Computed values

[r2SCAN] (010)-oriented orthorhombic CoNi9 surface [No. 63]: adsorption energy of whole H2O in r2SCAN = -0.53 eV
[G0W0@r2SCAN (with r2SCAN's spin-orbit coupling added)] monoclinic PbGa8O12F4 [No. 12]: computed least direct gap by G0W0 with spin-orbit coupling = 3.74 eV, computed excess of the least direct gap over the band gap by G0W0 with spin-orbit coupling = 0.04 eV
[r2SCAN] (112)-oriented tetragonal ThPd3Au4 surface [No. 99]: surface energy = 1.06 J/m²
[r2SCAN] cubic Ni4Ga3Al [No. 229]: density = 8.24 g/cm³, energy above competing phases = 31 meV/atom, cohesive energy = 4.28 eV/atom, states at Fermi level = 0.41 per eV per atom